Computed values

| compound | system | method | remark | result |
|---|---|---|---|---|
| ZrCp2Cl2 adsorbed on α-cristobalite SiO2(101) with 4.9 single silanols per nm² | molecular adsorption, coverage 0.61 nm⁻² | HSE06-D3//r2SCAN+rVV10 | the same calculation in r2SCAN+rVV10 missed its lab check | ΔE_ads (negative means binding) -1.01 eV |
| (3-aminopropyl)triethoxysilane adsorbed on hydroxylated monoclinic HfO2(-111), with 2.3 terminal OH and 2.3 bridging OH per nm² | molecular adsorption, coverage 0.76 nm⁻² | RPBE-D3//r2SCAN+rVV10 | not checked against measurements; partly dissociated, with a bond stretched by over 18%; a bond of the surface opens | ΔE_ads (negative means binding) -2.26 eV |
| Ru(acac)2(CO)2 adsorbed on Ru(0001) precovered with 1.3 acac per nm² | 1.59 nm² cell, acac: acetylacetonate | RPBE//rev-vdW-DF2 | the same calculation in rev-vdW-DF2 missed its lab check on clean surfaces | binding energy to the surface (negative if bound) 0.96 eV; weakening of adsorption relative to the clean surface (positive if weaker) 0.44 eV |
| HCOOH on the (111) surface of iridium precovered with 11.6 fluorine atoms per nm² | surface cell area 1.03 nm² | r2SCAN+rVV10//rev-vdW-DF2 | the same calculation in rev-vdW-DF2 missed its lab check on clean surfaces | binding energy to the surface (negative if bound) -2.06 eV; weakening of adsorption relative to the clean surface (positive if weaker) -1.09 eV |
| Al(C2H5)3 adsorbed on Al-terminated RuAl(100) | - | RPBE//rev-vdW-DF2 | the same calculation in rev-vdW-DF2 missed its lab check | binding energy to the surface (negative if bound) -0.30 eV; formation energy relative to Al(s), CH4(g) and H2(g) 4.66 eV |
| AlMe3 adsorbed on hydroxylated anatase TiO2(001), with 4.7 terminal OH per nm² | molecular adsorption, coverage 0.78 nm⁻² | RPBE-D3//r2SCAN+rVV10 | not checked against measurements; the real surface's reconstruction is left out; counts from the monomer, though the vapour can be largely dimers; at best metastable, as a reacted form is lower in r2SCAN+rVV10 | ΔE_ads (negative means binding) -1.17 eV |
| MoF6 on fluorinated alpha-Al2O3(0001) with 15.3 bridge-bonded F per nm² | molecular adsorption, coverage 0.73 nm⁻² | r2SCAN+rVV10 | not checked against measurements | ΔE_ads (negative means binding) -0.28 eV |
| atomic O adsorbed on fluorinated wurtzite ZnO(10-10), with 11.9 F per nm² | θ = 0.75 nm⁻² | HSE06-D3//r2SCAN+rVV10 | not checked against measurements; the surface is metastable, as it has a lower form; a bond of the surface opens | ΔE_ads (negative means binding) -1.85 eV; E(adsorbate/surface) − E(surface) − ½E(O2) 0.86 eV |
| CF(ads) on clean W(110) | molecular adsorption, coverage 0.88 nm⁻² | r2SCAN+rVV10 | this method missed its lab check | ΔE_ads (negative means binding) -5.80 eV |
| adsorbed SiH3(NiPr2) on the hydroxylated (-111) surface of monoclinic ZrO2, with 4.5 bridging OH groups per nm² | molecular adsorption, coverage 0.75 nm⁻² | r2SCAN+rVV10 | not checked against measurements; a bond of the surface opens | ΔE_ads (negative means binding) -1.23 eV |
| Pt(MeCp)Me3 adsorbed on bare C54-TiSi2(001) | coverage 0.64 per nm², intact | rev-vdW-DF2 | not checked against measurements; partly dissociated, with a bond stretched by over 18%; the thin slab distorts; the surface is metastable, as it has a lower form; at best metastable, as a reacted form is lower in r2SCAN+rVV10 | ΔE_ads (negative means binding) -2.94 eV |
| iodine adatom on the silicon-terminated TaSi2(10-12) surface | - | RPBE//rev-vdW-DF2 | the same calculation in rev-vdW-DF2 missed its lab check; the surface itself rearranges | binding energy to the surface (negative if bound) -2.03 eV; formation energy with HI(g) and H2(g) as reference states -1.00 eV |
| TaCl5 at the mono-H-terminated Si(110) surface, one H per topmost Si | molecular adsorption, coverage 0.80 nm⁻² | HSE06-D3//r2SCAN+rVV10 | not checked against measurements | ΔE_ads (negative means binding) -0.67 eV |
| adsorbed NH3 on β-Si3N4(10-10) with surface densities of 4.5 nm⁻² NH2 and 4.5 nm⁻² NH | molecular adsorption, coverage 0.76 nm⁻² | CCSD(T)-corrected RPA+rSE//r2SCAN+rVV10 | not checked against measurements | ΔE_ads (negative means binding) -0.35 eV |
| Al(N(CH3)2)Br2 adsorbate on Al3Ti(110) with Al termination | - | rev-vdW-DF2 | this method missed its lab check | binding energy to the surface (negative if bound) -2.57 eV; ΔEf (vs. Al(s), HBr(g), CH4(g), NH3(g), H2(g)) -3.09 eV |
| CH3CCH adsorbed on Si-terminated Mo5Si3(110) | - | optB88-vdW//rev-vdW-DF2 | the same calculation in rev-vdW-DF2 missed its lab check | binding energy to the surface (negative if bound) -2.61 eV; formation energy with CH4(g) and H2(g) as reference states 2.16 eV |
| adsorbed HCOOH on Rh(111) with preadsorbed CO at 6.0 per nm² | surface cell area 1.01 nm² | optB88-vdW//rev-vdW-DF2 | the same calculation in rev-vdW-DF2 missed its lab check on clean surfaces | binding energy to the surface (negative if bound) -1.06 eV |
| HCl adsorbed on Mo(110) precovered with 8.9 Cl per nm² | 1.12 nm² cell | r2SCAN+rVV10//rev-vdW-DF2 | the same calculation in rev-vdW-DF2 missed its lab check on clean surfaces | binding energy to the surface (negative if bound) -0.21 eV |
| Cu(111) with adsorbed AlH3(N(CH3)3) | - | RPBE//rev-vdW-DF2 | the same calculation in rev-vdW-DF2 missed its lab check | binding energy to the surface (negative if bound) -0.54 eV; E_form using solid Al and CH4, NH3 and H2 gases as references 2.83 eV |
| GaEt3 adsorbed on bare Ge(100), with buckled dimers (p(2×2)) | coverage 0.78 per nm², intact | RPBE-D3//r2SCAN+rVV10 | the same calculation in r2SCAN+rVV10 missed its lab check; at best metastable, as a reacted form is lower in r2SCAN+rVV10 | ΔE_ads (negative means binding) -0.91 eV |
| HCl adsorbed on Si-terminated tetragonal MoSi2(112) precovered with 3.2 Cl per nm² | 1.24 nm² cell | RPBE//rev-vdW-DF2 | the same calculation in rev-vdW-DF2 missed its lab check on clean surfaces | binding energy to the surface (negative if bound) -0.03 eV; weakening of adsorption relative to the clean surface (positive if weaker) -0.04 eV |
| SiF3CH3 adsorbed on Ru/Si-terminated CsCl-type RuSi(110) | - | optB88-vdW//rev-vdW-DF2 | the same calculation in rev-vdW-DF2 missed its lab check | binding energy to the surface (negative if bound) -0.37 eV; formation energy ΔEf with respect to gaseous CH4, SiH4, HF and H2 -4.39 eV |
| Mo(NtBu)2(NMe2)2 adsorbed on bare Cu2O(111) | molecular adsorption, coverage 0.81 nm⁻² | HSE06-D3//r2SCAN+rVV10 | not checked against measurements | ΔE_ads (negative means binding) -3.85 eV |
| dicobalt hexacarbonyl tert-butylacetylene adsorbed on a free monolayer of MoS2, with one top S in 16 missing | molecular adsorption, coverage 0.72 nm⁻² | RPBE-D3//r2SCAN+rVV10 | not checked against measurements | ΔE_ads (negative means binding) -0.95 eV |
| SiH3(NMe2) adsorbed on a free monolayer of h-BN | molecular adsorption, coverage 0.74 nm⁻² | RPBE-D3//r2SCAN+rVV10 | not checked against measurements | ΔE_ads (negative means binding) -0.41 eV |
| HfCl4/fluorinated rutile-SnO2(110) (F_t 4.7 nm⁻², F_br 4.7 nm⁻²) | molecular adsorption, coverage 0.78 nm⁻² | ωB97M-V//r2SCAN+rVV10 | not checked against measurements; partly dissociated, with a bond stretched by over 18%; depends on the slab's thickness; a bond of the surface opens | ΔE_ads (negative means binding) -1.50 eV |
| AlH3(N(CH3)3) adsorbed on Al/Ir-terminated IrAl(110) | - | optB88-vdW//rev-vdW-DF2 | the same calculation in rev-vdW-DF2 missed its lab check | binding energy to the surface (negative if bound) -3.49 eV; E_form using solid Al and CH4, NH3 and H2 gases as references -1.10 eV |